LAK on r2SCAN geometries predicts that a Zn atom (bonded to 4 O; 3.74 Å from the defect) at an O vacancy holding one H (charge -1; as H on metal; the missing O was bonded to 1 Ga and 2 Zn; nearest metals Zn at 1.6 Å, Ga at 1.6 Å, Zn at 2.2 Å, Zn at 2.6 Å and In at 3.3 Å) in a-In–Ga–Zn–O with cation ratio In:Ga:Zn = 2:1:1 (remark: such values missed their lab check; a learned potential made the glass; the structure isn't a minimum in HSE06; it may ionize in a larger cell; metals trap two of the electrons, and in HSE06 such forms are almost never as stable as charge +1) has a ⁶⁷Zn NQCC (C_Q) of 21.6 MHz.